Calculated properties

AgCs2TaTe4 [Fddd]; phonons at Γ and the response to a field (r²SCAN+rVV10); DC dielectric constant specified in the AMSET settings 7.3; effective phonon energy for polar optical scattering 9 meV
Zn2Al2S5 [C2], temperature: 300, bands: hse06, carriers: electrons, doping: 19; phonons at Γ and the response to a field (r²SCAN); DC dielectric constant specified in the AMSET settings 7.8; effective phonon energy for polar optical scattering 41 meV
tetradymite (Bi2STe2), temperature: 600, carriers: holes, doping: 19; phonons at Γ and the response to a field (r²SCAN+rVV10); DC dielectric constant specified in the AMSET settings 59.8; effective phonon energy for polar optical scattering 23 meV
RbBi4Se7 [C2/m]; phonons at Γ and the response to a field (r²SCAN+rVV10); DC dielectric constant specified in the AMSET settings 38.1; effective phonon energy for polar optical scattering 18 meV
AgInSeTe [Cc], temperature: 300, bands: hse06, carriers: holes, doping: 19; phonons at Γ and the response to a field (r²SCAN+rVV10); DC dielectric constant specified in the AMSET settings 11.9; effective phonon energy for polar optical scattering 21 meV
FeSi4P4 [P1]; phonons at Γ and the response to a field (r²SCAN); DC dielectric constant specified in the AMSET settings 18.0; effective phonon energy for polar optical scattering 48 meV
calcite-type indium borate; phonons at Γ and the response to a field (r²SCAN); DC dielectric constant specified in the AMSET settings 9.5; effective phonon energy for polar optical scattering 56 meV
As2CuGa3Te2 [P-4m2]; phonons at Γ and the response to a field (r²SCAN); DC dielectric constant specified in the AMSET settings 14.5; effective phonon energy for polar optical scattering 29 meV